Formula	Space group	Case	Method	Remark	Result
cubic molybdenum	Im-3m	Mo-site Al impurity at the screw dislocation (b = 1/2⟨111⟩), b = 1/2⟨111⟩, line direction ⟨111⟩, defect spacing of 8.1 Å along the line	RPBE on PBEsol geometries	the same calculation in r2SCAN missed its lab check in other metals	defect–dislocation binding energy, positive for attraction 0.36 eV
GaN	P63mc	Al on Ga's site at the perfect basal screw dislocation, Burgers vector 1/3⟨11-20⟩, line along ⟨11-20⟩, core structure: shuffle set, in the middle of a six-membered ring, one defect per 12.7 Å of line	dielectric-dependent r2SCAN hybrid on r2SCAN geometries	the same calculation in r2SCAN missed its lab check in Si; only the best place tried, as it's hardly bound or is repelled	dislocation binding energy of the defect with charge 0, positive if attractive -0.01 eV
Si	Fd-3m	Bi on Si's site at the 90° Shockley partial, Burgers vector 1/6⟨112⟩, line along ⟨110⟩, glide plane (111), core structure: glide set, with the double-period reconstruction, one defect per 15.4 Å of line	dielectric-dependent r2SCAN hybrid on r2SCAN geometries	the same calculation in r2SCAN missed its lab check	dislocation binding energy of the defect with charge +1, positive if attractive 0.48 eV
cubic iridium	Fm-3m	Mo solute substituting for Ir at the 60° dislocation with Burgers vector 1/2⟨110⟩, b = 1/2⟨110⟩, line direction ⟨110⟩, slip plane (111), defect spacing of 8.1 Å along the line	PBEsol	the same calculation in r2SCAN missed its lab check in other metals	defect–dislocation binding energy, positive for attraction 0.26 eV
SiC	P63mc	interstitial Ni at the C core of the basal 30° Shockley partial, 4H polytype, Burgers vector 1/3⟨1-100⟩, line along ⟨11-20⟩, glide plane (0001), core structure: glide set, with its core atoms paired along the line, one defect per 12.3 Å of line	HSE06 on r2SCAN geometries	the same calculation in r2SCAN missed its lab check in Si; the core shifts or is rebuilt, so it depends on the defects' spacing	defect–dislocation binding energy at E_F = E_V + 0.46 eV, positive for attraction 1.51 eV; defect–dislocation binding energy at E_F = E_V + 2.39 eV, positive for attraction 1.91 eV
GaAs	F-43m	Mg on Ga's site at the perfect screw dislocation, Burgers vector 1/2⟨110⟩, line along ⟨110⟩, core structure: glide set, reconstructed with a double period, one defect per 16.0 Å of line	dielectric-dependent r2SCAN hybrid on r2SCAN geometries	the same calculation in r2SCAN missed its lab check in Si	dislocation binding energy of the defect with charge -1, positive if attractive 0.53 eV
hexagonal ruthenium	P63/mmc	substitutional Co solute on the Ru site at the core of a basal-slip ⟨a⟩ edge dislocation, b = 1/3⟨11-20⟩, line direction ⟨1-100⟩, slip plane (0001), one defect per 9.3 Å of dislocation line	RPBE on PBEsol geometries	the same calculation in r2SCAN missed its lab check in other metals	defect–dislocation binding energy, positive for attraction 0.67 eV
cubic germanium	Fd-3m	copper interstitial at the 30° Shockley partial, Burgers vector 1/6⟨112⟩, line along ⟨110⟩, glide plane (111), core structure: glide set, with its core atoms paired along the line, one defect per 16.1 Å of line	r2SCAN	this method missed its lab check in Si	binding energy to the dislocation (positive = attractive) for a mid-gap Fermi level, charge state -1 at the core and +1 in the bulk 0.57 eV; dislocation binding energy of the defect with charge +1, positive if attractive 0.42 eV